First-principles data

Formula & Symmetry & Case & Theory & Remark & Result \\
\hline
polar o-ZrO$_2$ co-doped with cation-site Y (6.25%) and anion-site Cl (3.12%) & - & fully relaxed, one Zr$_{30}$Y$_2$O$_{62}$Cl$_2$ SQS, uniform switching through the tetragonal P4_2/nmc structure & DFT-PBEsol & not checked against measurements & ferroelectric switching barrier 63.0 meV per formula unit; reaction energy of polarization switching, E$_{final}$ − E$_{initial}$, without dopant rearrangement 3.7 meV per formula unit; P$_s$ along c (ΔP/2) 52.0 μC cm⁻² \\
Ru(Me-amd) adsorbed on Ru(10-15) precovered with 13.3 O per nm² & - & 1.35 nm² cell, Me-amd: N,N'-dimethylacetamidinate & RPBE//rev-vdW-DF2 & the same calculation in rev-vdW-DF2 missed its lab check on clean surfaces; the layer rearranges into a higher form than its reference, and a lower one may exist; the search may have missed a lower arrangement of the layer; it binds differently on the clean surface & change in E$_{ads}$ with respect to the pristine surface (positive = less strongly bound) 1.96 eV \\
a-InZnO (In:Zn = 1:2) & - & Zn atom (neighbours O at 1.96, 1.98, 2.12 and 2.23 Å; H at 1.81 Å; nearest metal Zn at 2.68 Å; 1.81 Å from the defect) at an O vacancy with one H 4.2 Å away (charge -1; as H on metal; the missing O was bonded to 2 In and 2 Zn; the metals nearest to the vacant site are In at 1.6 Å, Zn at 2.0 Å, Zn at 2.5 Å, In at 3.1 Å and Zn at 3.3 Å) & DFT-r2SCAN & not checked against measurements; a learned potential made the glass; it may ionize in a larger cell; metals trap two of the electrons, and in HSE06 such forms are almost never as stable as charge +1; without the cell's charged background, about 0.2 eV higher per unit of positive charge; with the core hole its sign may differ & initial-state Zn 1s core-level shift (CLS) from the mean Zn binding energy in the defect-free film 0.12 eV; initial-state chemical shift of the Zn 1s XPS binding energy from the same atom's defect-free value 0.35 eV \\
a-InZnO (In:Zn = 5:1) & - & O atom (neighbours In at 2.14 Å (which has 6 O), In at 2.17 Å (5 O), In at 2.20 Å (6 O), In at 2.46 Å (6 O); 3.7 Å from the defect) at an O vacancy holding one H (charge -1; as H on metal; the missing O was bonded to 3 In; nearest metals In at 1.7 Å, In at 2.0 Å, In at 2.3 Å, In at 2.9 Å and Zn at 3.4 Å) & HSE06 on r2SCAN geometries & such values missed their lab check; a learned potential made the glass; the structure isn't a minimum in HSE06; it may ionize in a larger cell; metals trap two of the electrons, and in HSE06 such forms are almost never as stable as charge +1 & oxygen-17 quadrupolar coupling C_Q 2.76 MHz; electric-field-gradient (EFG) asymmetry η 0.37 \\
(101)-oriented α-cristobalite SiO$_2$ with a single-silanol surface concentration of 4.9 × 10¹⁴ cm⁻² & - & Sb atom (in C4H9O2Sb; bonded to 2 O, and to O of the surface) of the adsorbed product of the step O-Sb(OEt)2* + H → O-Sb(OEt)(OCHMe)* + H2 (earlier: Sb(OEt)3 binds at O-H and loses OEt as EtOH), adsorption density 0.61 nm⁻² & HSE06 ΔSCF on r2SCAN+rVV10 geometries & its lab check passed, but had no case like this; its calibration, in a metal, may not carry over; the product may have lower forms; less sure, as electrons probably drifted into a level that the hole pulls down & E$_B$(Sb 3d5/2) (adsorbate-free surface E$_{vac}$ = 0, calibrated to one experimental line) 536.25 eV \\
Hdmap adsorbed on Al/Cu-terminated η2-CuAl(001) (axes b < c < a) & - & Hdmap: 1-dimethylamino-2-propanol & optB88-vdW//rev-vdW-DF2 & the same calculation in rev-vdW-DF2 missed its lab check & E$_{ads}$ (negative if bound) -1.60 eV; formation energy with CH$_4$(g), H$_2$O(g), NH$_3$(g) and H$_2$(g) as reference species 2.88 eV \\
BN & F-43m & Cr on B's site, charge -2, spin 5/2, about Td symmetry, nucleus: B with 4 N at 1.55 to 1.57 Å, 3.61 Å from the atom with the most spin, mean of 6 alike & DFT-HSE06 & in a test radical the isotropic part was over 25% off the all-electron value & smallest-magnitude principal value of the ¹¹B hyperfine tensor -0.53 MHz; boron-11 HFC principal value (second largest in magnitude) -0.66 MHz; largest-magnitude principal value of the ¹¹B hyperfine tensor 0.86 MHz; core-polarization contribution to the ¹¹B isotropic hyperfine coupling constant -0.03 MHz \\
wurtzite Al$_{0.67}$Sc$_{0.33}$N(0001) capacitor with short-circuited Mo(110) electrodes & - & 8 cation planes thick, ordered alloy with zigzag chains of the rarer cation, bcc Mo strained to fit the film, single domain, with Mg in place of all the outermost cations at its top interface, polarized away from the top interface & PBEsol on r2SCAN+rVV10 geometries & not checked against measurements & E$_⊥$ in the film (normal to the film plane, negative if opposing P) -1.6 MV/cm \\
rearranged form of fluorinated monoclinic HfO2(-111), with F, then modified (O replaced by 2 F: 1.5 per nm²) & - & recoil ejection of HfF5 from the surface, outward-normal kick to the whole HfF$_5$ group incl. shared ligands, 2 Hf-O, 1 Hf-F and 5 F-Hf bonds to the surface, Hf 3.77 Å below the highest atom, 1.31 nm² cell, 0 K, one trajectory, 13.84 eV recoil, departing fragment = kicked atoms plus ligands that stayed on them, minus any that broke away & r2SCAN molecular dynamics & may be off, as the trajectory didn't conserve energy well & local magnetic moment of the ejected fragment (atomic spheres) at 16.65 fs 0.00 μB; local magnetic moment of the ejected fragment (atomic spheres) at 36.7 fs 0.00 μB; local magnetic moment of the ejected fragment (atomic spheres) at 59.79 fs 0.00 μB; local magnetic moment of the ejected fragment (atomic spheres) at 86.22 fs 0.00 μB; local magnetic moment of the ejected fragment (atomic spheres) at 116.65 fs 0.00 μB; local magnetic moment of the ejected fragment (atomic spheres) at 142.63 fs 0.00 μB \\
isolated Mn adatom on monolayer WSe$_2$ under 1.5% biaxial tensile strain & - & - & r2SCAN+rVV10 & - & nearest-neighbour distance to Se at the saddle point for the most facile hop 2.75 Å; h$_{TS}$ of the easiest hop (zero at the clean surface's outermost atom) 2.18 Å; q$_{Bader}$ at the saddle point of the easiest hop 0.48 e; Hirshfeld spin moment (absolute value) of the diffusing adatom at the top of the lowest hopping barrier 5.24 μB \\
interstitial O near the interface of amorphous HfO2 on amorphous In2O3 & - & 1.7 Å into the amorphous HfO2 from interface 2, bonded to 2 In + 1 O at charge +2, bonded to 2 Hf + 1 In at charge -2, Fermi level at the VBM of amorphous In2O3, against O2 molecules & HISS & one site in one model; includes a wider rearrangement of the stack; the defect moves or rebonds away from this site; not converged with the cell's size; not checked against measurements & E$_{form}$(q = -2) 4.98 eV \\
bare CoSi2(111), ending in a Si-Co-Si trilayer & - & C atom (in C8H21N2Si; bonded to N and 3 C; C-N 1.48 Å, C-C 1.52 to 1.53 Å) of reacted SiH2(NHtBu)2 (split into C8H21N2Si (on Co and Si) and H (on Co and Si)), coverage 0.91 per nm² & r2SCAN ΔSCF on r2SCAN+rVV10 geometries & not checked against measurements; other products may be lower; the hole is probably overscreened in this small cell; a charge-transfer final state, so the main line may lie higher & core-level C 1s binding-energy shift (relative to C bonded to N and 3 C in gaseous SiH2(NHtBu)2, after adding the adsorbate-free surface's work function) 0.00 eV \\
amorphous In-Ga oxide (In:Ga = 2:1) & - & O atom (bonded to 1 In and 2 Ga; 2.79 Å from the defect) at an O vacancy with one H 2.8 Å away (charge -1; as H on metal; the missing O was bonded to 2 In and 2 Ga; the metals nearest to the vacant site are In at 1.8 Å, Ga at 1.9 Å, In at 2.2 Å, Ga at 2.5 Å and Ga at 3.6 Å) & DFT-r2SCAN & not checked against measurements; a learned potential made the glass; metals trap two of the electrons, and in HSE06 such forms are almost never as stable as charge +1; includes a lasting rearrangement of the glass; without the cell's charged background, about 0.2 eV higher per unit of positive charge; with the core hole its sign may differ & initial-state O 1s core-level shift (CLS) from the mean O binding energy in the defect-free film -0.12 eV; initial-state chemical shift of the O 1s XPS binding energy from the same atom's defect-free value -0.24 eV \\
ZnInGaO$_4$ & R3m, #160 & Se replacing O (Se$_{\mathrm{O}}$), 1×10²⁰ cm⁻³ neutral defects on Ga1Zn3-coordinated oxygen sites of the ordered structure & PBEsol (partly with r2SCAN force constants) + T-matrix and Boltzmann transport & the same calculation in r2SCAN missed its lab check; the real, disordered material conducts heat much less well & average phonon-defect relaxation rate 1/τ at 0.5 THz, force-constant change only 0.0082 ns⁻¹; average phonon-defect relaxation rate 1/τ at 1.5 THz, force-constant change only 1.8 ns⁻¹ \\
Al4Sb3As & P-43m & I on Sb's site, an ordered alloy, in the growth that favours it most, with chemical potentials relative to the elements of -1.06 eV for I and -0.48 eV for Sb & r2SCAN+rVV10 with HSE06 band edges & not checked against measurements & formation energy at the VBM for charge state +2 0.39 eV; formation energy at the VBM for charge state +1 1.54 eV; formation energy at the VBM for charge state 0 2.78 eV; midgap formation energy 1.81 eV \\
F absorbed interstitially just under the Si-terminated Mo$_3$Si(110) surface & - & least strongly bound atom of the F adlayer (4.4 nm⁻², 3 per cell), lowest-energy site at a depth of up to 2.15 Å, other adatoms remaining on the surface & rev-vdW-DF2 & - & lowest of the three vibrational frequencies of F (host atoms fixed) 337 cm^-1; ν$_{mid}$(F) (middle of 3 modes, fixed host) 367 cm^-1; vibrational wavenumber of F in the frozen host (highest of its three modes) 478 cm^-1 \\